{"formula": "intermetallic YSc", "sg": "P6̄m2", "case": "(0001) plane strained biaxially by +2.4%, remaining dimensions unchanged", "xc": "PET-MAD-S 1.6 (machine-learned potential)", "lowest optical phonon at the zone centre (negative if imaginary) [cm⁻¹]": 110.0}
{"formula": "NbBGe2", "sg": "R3m", "xc": "PET-OMat-S (machine-learned potential)", "lowest optical phonon at the zone centre (negative if imaginary) [cm⁻¹]": 61.76}